Calculations on an O atom (bonded to 1 In and 2 Ga; 2.92 Å from the defect) at an O vacancy holding one H (charge -1; as H on metal; the missing O was bonded to 1 In, 1 Ga and 1 Zn; nearest metals In at 1.9 Å, Ga at 2.1 Å, Zn at 2.1 Å, Ga at 2.8 Å and Ga at 3.2 Å) in amorphous InGaZnO4 (a-InGaZnO4) with DFT (r2SCAN) (remark: such values missed their lab check; a learned potential made the glass; it may ionize in a larger cell; metals trap two of the electrons, and in HSE06 such forms are almost never as stable as charge +1) yield a quadrupole coupling C_Q of ¹⁷O of 4.97 MHz and a field-gradient asymmetry η of 0.02.
Calculations on an O atom (bonded to 3 Ga at 1.84 to 1.91 Å) in amorphous Ga2O3 (a-Ga2O3) (defect-free, quenched sample 3) with HSE06 on r2SCAN geometries (remark: such values missed their lab check; a learned potential made the glass) yield a quadrupole coupling C_Q of ¹⁷O of 6.73 MHz.
Calculations on an O atom (bonded to 1 In and 2 Ga; 4.00 Å from the defect) at an O vacancy holding one H (charge +1; as H on metal; the missing O was bonded to 2 In and 1 Ga; nearest metals In at 2.0 Å, In at 2.1 Å, Ga at 3.0 Å, In at 3.3 Å and Zn at 3.3 Å) in amorphous In-Ga-Zn oxide (In:Ga:Zn = 1:2:1) with HSE06 on r2SCAN geometries (remark: such values missed their lab check; a learned potential made the glass) yield a quadrupole coupling C_Q of ¹⁷O of 6.02 MHz.
With DFT (r2SCAN), we obtain for an O atom (bonded to 1 In, 1 Ga and 1 Zn; 2.76 Å from the defect) at an O vacancy holding one H (charge +1; as H on metal; the missing O was bonded to 1 In, 1 Ga and 2 Zn; nearest metals Ga at 1.9 Å, Zn at 2.0 Å, Zn at 2.4 Å, In at 2.8 Å and Zn at 3.6 Å) in amorphous phase of In-Ga-Zn-O with 1:3:6 cation stoichiometry (remark: such values missed their lab check; a learned potential made the glass) a quadrupole coupling C_Q of ¹⁷O of 4.35 MHz and a field-gradient asymmetry η of 0.49.
Calculations on an O atom (bonded to 2 In, 1 Ga and 1 Zn; to 1 In, 1 Ga and 2 Zn without the defect; 2.26 Å from the defect) at an O vacancy holding two H (charge 0; as two H on metals; the missing O was bonded to 1 In, 1 Ga and 2 Zn; nearest metals Zn at 1.9 Å, Ga at 1.9 Å, Zn at 2.2 Å, In at 2.8 Å and Ga at 3.4 Å) in amorphous In-Ga-Zn oxide (In:Ga:Zn = 3:1:2) with LAK on r2SCAN geometries (remark: such values missed their lab check; a learned potential made the glass) yield a quadrupole coupling C_Q of ¹⁷O of 3.76 MHz.
Calculations on an O atom (bonded to 2 In and 2 Zn; 3.44 Å from the defect) at interstitial H (charge +1; as a hydroxyl; nearest metals Ga at 2.3 Å, Zn at 2.5 Å, In at 2.5 Å, Ga at 2.6 Å and Zn at 2.9 Å) in amorphous phase of In-Ga-Zn-O with 2:1:2 cation stoichiometry with HSE06 on r2SCAN geometries (remark: such values missed their lab check; a learned potential made the glass) yield a quadrupole coupling C_Q of ¹⁷O of 2.69 MHz.
With HSE06 on r2SCAN geometries, we obtain for an O atom (bonded to 2 In and 2 Zn; 2.62 Å from the defect) at interstitial H (charge -1; as H on metal; nearest metals In at 1.9 Å, In at 1.9 Å, In at 3.0 Å, In at 3.1 Å and In at 3.4 Å) in a-InZnO (In:Zn = 2:1) (remark: such values missed their lab check; a learned potential made the glass; the structure isn't a minimum in HSE06; usually not the lowest form at this charge) a quadrupole coupling C_Q of ¹⁷O of -2.87 MHz.
Calculations on an O atom (bonded to 2 In and 2 Zn at 1.98 to 2.17 Å) (the lower in coupling of 2 such) in amorphous phase of In-Ga-Zn-O with 5:1:3 cation stoichiometry (defect-free, quenched sample 1) with HSE06 on r2SCAN geometries (remark: such values missed their lab check; a learned potential made the glass) yield a quadrupole coupling C_Q of ¹⁷O of -2.76 MHz.
With LAK on r2SCAN geometries, we obtain for an O atom (bonded to 1 In and 2 Ga at 1.83 to 2.18 Å) in amorphous In-Ga oxide (In:Ga = 1:5) (defect-free, quenched sample 1) (remark: such values missed their lab check; a learned potential made the glass) a quadrupole coupling C_Q of ¹⁷O of 3.46 MHz.
Calculations on an O atom (bonded to 2 In, 1 Ga and 1 Zn at 1.96 to 2.30 Å) in amorphous phase of In-Ga-Zn-O with 2:2:1 cation stoichiometry (defect-free, quenched sample 5) with HSE06 on r2SCAN geometries (remark: such values missed their lab check; a learned potential made the glass) yield a quadrupole coupling C_Q of ¹⁷O of 1.48 MHz.
Calculations on an O atom (bonded to 2 In and 1 Ga; 3.24 Å from the defect) at an O vacancy holding two H (charge 0; as two H on metals; the missing O was bonded to 1 In, 1 Ga and 2 Zn; nearest metals In at 1.9 Å, Zn at 2.4 Å, Zn at 2.4 Å, Ga at 2.7 Å and Zn at 3.4 Å) in amorphous phase of In-Ga-Zn-O with 1:1:2 cation stoichiometry with DFT (r2SCAN) (remark: such values missed their lab check; a learned potential made the glass; includes a lasting rearrangement of the glass) yield a quadrupole coupling C_Q of ¹⁷O of -3.83 MHz and a field-gradient asymmetry η of 0.86.
Calculations on an O atom (bonded to 2 Ga and 1 Zn; 3.63 Å from the defect) at interstitial H (charge -1; as a hydroxyl; nearest metals In at 2.6 Å, In at 2.6 Å, Ga at 2.6 Å, In at 3.0 Å and In at 3.1 Å) in amorphous In-Ga-Zn oxide (In:Ga:Zn = 2:1:1) with LAK on r2SCAN geometries (remark: such values missed their lab check; a learned potential made the glass; it may ionize in a larger cell; metals trap two of the electrons, and in HSE06 such forms are almost never as stable as charge +1; includes a lasting rearrangement of the glass) yield a quadrupole coupling C_Q of ¹⁷O of 4.03 MHz.